## the aqueous cleavage of the Ge-O bond of Ge(OH)3-OSiH3 (a cluster model of SiGe's oxide) by HF, 2 further explicit waters, etchant at 1 mol/L, associative path
ωB97M-V/C-PCM//B3LYP-D4 results
remark: this method missed its lab check; in ωB97M-V/SMD it lies below a neighboring minimum, so is no barrier from that side
Gibbs energy ΔG of transition state 2 (transfer of hydrogen) relative to the infinitely separated reactants at 25 °C: 23.4 kJ mol⁻¹

## amorphous phase of In-Ga-Zn-O with 1:2:1 cation stoichiometry, O atom (neighbours Ga at 1.81 Å (which has 4 O), Ga at 1.85 Å (4 O), In at 2.31 Å (3 O); 3.57 Å from the defect) at an O vacancy holding one H (charge -1; as H on metal; the missing O was bonded to 1 In, 1 Ga and 1 Zn; nearest metals In at 1.6 Å, Zn at 1.9 Å, Ga at 2.1 Å, Ga at 3.1 Å and Ga at 3.3 Å)
DFT (r2SCAN) results
remark: not checked against measurements; a learned potential made the glass; it may ionize in a larger cell; metals trap two of the electrons, and in HSE06 such forms are almost never as stable as charge +1; includes a lasting rearrangement of the glass; without the cell's charged background, about 0.2 eV higher per unit of positive charge; with the core hole its sign may differ
ΔE$_B$(O 1s, initial state) with respect to the pristine-film O average: -0.20 eV
initial-state oxygen 1s core-electron binding energy minus that of the same atom without the defect: -0.80 eV

## Ag (space group #225), tensile axis ∥ [100], all other σ$_{ij}$ = 0
DFT (r2SCAN) results
remark: past the first instability in r2SCAN
bond length d of the most stretched Ag–Ag pair at a tensile strain of 27.5%: 3.251 Å
bond length d of the most stretched Ag–Ag pair at a tensile strain of 30%: 3.291 Å
bond length d of the most stretched Ag–Ag pair at a tensile strain of 32.5%: 3.330 Å
bond length d of the most stretched Ag–Ag pair at a tensile strain of 35%: 3.371 Å
bond length d of the most stretched Ag–Ag pair at a tensile strain of 37.5%: 3.411 Å
bond length d of the most stretched Ag–Ag pair at a tensile strain of 40%: 3.453 Å

## Ti$_2$AlN (titanium aluminum nitride) (space group #194), carbon interstitial migration, at the energy minimum C displaces one N atom and sits on its lattice site
r²SCAN+rVV10 on rescaled r²SCAN geometries results
remark: not checked against measurements; the lowest interstitial has a host atom off its site, which may take a high barrier to reach; in the undisturbed crystal it would dissolve less, bind to vacancies more strongly and perhaps move faster; reaching this path from the most stable site may cost more
3D migration energy barrier E$_m$ without zero-point correction: 4.73 eV
energy barrier to diffusion in 3D with zero-point vibrational energy from r2SCAN: 4.70 eV

## polar o-phase (Pca21) Hf$_{0.5}$Zr$_{0.5}$O$_2$(001) with RhAl(110) top and bottom contacts shorted together, 8-cation-layer film, cation-ordered, RhAl electrodes (CsCl structure) strained to the film's lattice, monodomain, sharp interfaces, polarization referenced to the cubic fluorite phase
TASK on r²SCAN+rVV10 geometries results
remark: the same calculation in r2SCAN+rVV10 missed its lab check; includes any change in the interface's bonding
Φ$_n$(P away from electrode) − Φ$_n$(P toward electrode): -0.72 eV

## amorphous phase of In-Ga-Zn-O with 3:1:1 cation stoichiometry, In atom (bonded to 6 O; 3.65 Å from the defect) at an O vacancy holding one H (charge -1; as H on metal; the missing O was bonded to 2 In and 2 Zn; nearest metals Zn at 1.7 Å, Zn at 1.9 Å, In at 2.4 Å, Zn at 2.5 Å and Ga at 3.2 Å)
HSE06 on r²SCAN geometries results
remark: such values missed their lab check, which had only other elements; a learned potential made the glass; it may ionize in a larger cell; metals trap two of the electrons, and in HSE06 such forms are almost never as stable as charge +1; includes a lasting rearrangement of the glass
indium-115 quadrupolar coupling C_Q: -177 MHz

## PdSi (palladium silicide) (space group #62), freestanding 1.21 nm thick membrane with (010) surface orientation, made, 7-layer slab
PBEsol on rescaled r²SCAN geometries results
remark: not checked against measurements
excess energy with respect to bulk at 0 K: 0.239 eV/atom
excess energy per unit nominal surface area at 0 K: 1.58 J/m2

## a Ga dangling bond (backed by three N) near the interface of SiO2 on the polar faces of GaN, 0.7 Å into the GaN from interface 1, the Ga face, (0001), of GaN against SiO2, total charge 0, reaction: Ga-H → bare Ga + H on a nearby anion
r²SCAN + transition-state theory with a kT/h prefactor results
remark: one path at one site in one model; more than one step, with one saddle converged; not checked against measurements
log₁₀ of the forward reaction rate (s⁻¹) including zero-point energy at 125 °C: -16.8
log₁₀ of the forward reaction rate (s⁻¹) including zero-point energy at 400 °C: -4.4
log10 of the reverse-reaction rate per second with zero-point vibrational energy correction, 125 °C: 8.2
log10 of the reverse-reaction rate per second with zero-point vibrational energy correction, 400 °C: 10.3

## gas-phase reaction RhF$_5$I + HI → RhF$_4$I$_2$ + HF
transition-state theory with Eckart tunneling on r²SCAN-D4//ωB97X-D3(BJ) results
remark: the same calculation in ωB97M-V missed its lab check on rates; in ωB97M-V at 300 °C it's limited by collisions, so only an upper bound; spin-contaminated; a ground state's spin is unsure; needs a change of spin, so may be far slower; a far lower saddle may exist; overstated, as the saddle lies below the reactants; a path in another spin may be far faster
log10 of the high-pressure-limit rate constant (cm³ molecule⁻¹ s⁻¹) at 100 °C on the quartet surface: -9.6
log10 of the high-pressure-limit rate constant (cm³ molecule⁻¹ s⁻¹) at 200 °C on the quartet surface: -9.6
log10 of the high-pressure-limit rate constant (cm³ molecule⁻¹ s⁻¹) at 300 °C on the quartet surface: -9.6
log10 of the high-pressure-limit rate constant (cm³ molecule⁻¹ s⁻¹) at 400 °C on the quartet surface: -9.6

## bare cubic TaN(100), distorted, F atom (bonded to W, and to Ta of the surface; F-W 2.02 Å, F-surface Ta 2.33 Å) of intact adsorbed WF6, coverage 0.65 per nm²
r²SCAN ΔSCF on r²SCAN+rVV10 geometries results
remark: its lab check passed, but had no case like this; the thin slab distorts; the surface is metastable, as it has a lower form; a lower magnetic state wasn't used; the slab is probably too thin, so it may be 0.4 eV off; a bond of the surface opens
F 1s core-level binding energy (CLBE, Fermi-level reference, aligned to one measured peak): 684.35 eV

## rock-salt MgO, chromium at the magnesium position, charge +1, spin 3/2, about Oh symmetry, nucleus: Cr with 6 O at 2.02 Å, part of the defect and with the most spin
hybrid DFT (HSE06) results
remark: not checked against measurements
⁵³Cr quadrupole coupling constant: 0.00 MHz

## CoSi (cobalt silicide) (space group #198), freestanding 1.75 nm thick membrane with (100) surface orientation, made, 32 atomic layers thick, Co/Si termination on both sides, each cut 0.87 Å above the adjacent Co/Si layer, ordered F adsorption on the top side at a coverage of 5.2 atoms/nm²
RPBE on rescaled r²SCAN geometries results
remark: functionals differ widely on its moments
max. site magnetic moment: 0.27 Bohr magnetons
lowest signed atom-resolved magnetic moment (positive along the largest moment): -0.02 Bohr magnetons
summed site magnetic moments Σm_i per 33-atom cell: 1.10 Bohr magnetons

## silanol-terminated SiO$_2$(101) in the α-cristobalite structure, α$_{OH}$ = 4.9 OH/nm² (single silanols only), reaction O-Cu(hfac)* + H2 → O-CuH* + Hhfac (co-reactant's ligand exchange; following O-H* + Cu(hfac)2 → O-Cu(hfac)* + Hhfac; the grafted Cu is bonded to one O of the surface), surface cell area 1.63 nm²
transition-state theory on RPBE//r²SCAN+rVV10 results
remark: r2SCAN+rVV10 missed its lab check on barriers
decadic logarithm of the rate per available site in 1/s, from the gas phase over the barrier, at 1 Torr and 100 °C: -11.9
decadic logarithm of the rate per available site in 1/s, from the gas phase over the barrier, at 1 Torr and 200 °C: -8.6
decadic logarithm of the rate per available site in 1/s, from the gas phase over the barrier, at 1 Torr and 300 °C: -6.4
decadic logarithm of the rate per available site in 1/s, from the gas phase over the barrier, at 1 Torr and 400 °C: -4.9

## clean germanium (001) surface with a 2×1 reconstruction, reaction NH3(g) → NH2* + H* (dissociative adsorption; NH2 goes to the Ge atom and H to the Sn atom) at neighbouring atoms of two dimers in one row (bare Ge and bare Sn), surface cell area 2.56 nm²
transition-state theory on HSE06-D3(BJ)//r²SCAN+rVV10 results
remark: r2SCAN+rVV10 missed its lab check on barriers
decadic logarithm of the rate per available site in 1/s, from the gas phase over the barrier, at 1 Torr and 300 °C: -1.8
decadic logarithm of the rate per available site in 1/s, from the gas phase over the barrier, at 1 Torr and 400 °C: -1.2
decadic logarithm of the rate per available site in 1/s, from the gas phase over the barrier, at 1 Torr and 500 °C: -0.8
log10 k$_{ads}$→TS (k in s⁻¹) at 300 °C: -0.9
log10 k$_{ads}$→TS (k in s⁻¹) at 400 °C: 1.1
log10 k$_{ads}$→TS (k in s⁻¹) at 500 °C: 2.5

## Mg_Ga near the a-Al$_2$O$_3$/a-InGaZnO$_4$ interface, 0.2 Å deep in the a-InGaZnO$_4$ layer measured from interface 2, bonded to 5 O
DFT (r2SCAN) results
remark: one site in one model; involves a charge at which the stack's own anions bond to each other; the same calculation in HSE06 missed its lab check
effective correlation energy U_eff at charge state 0: 0.10 eV

## pre-reaction complex of the gas-phase ligand exchange Mo(C$_2$H$_5$)Cl$_3$ + Zn(C$_2$H$_5$)$_2$ → Mo(C$_2$H$_5$)$_2$Cl$_2$ + Zn(C$_2$H$_5$)Cl, 2S+1 = 3
ωB97X-V results
r(Zn–Cl) for the bond made in the reaction: 2.82 Å
MBO(Zn–Cl) for the bond formed during the reaction: 0.12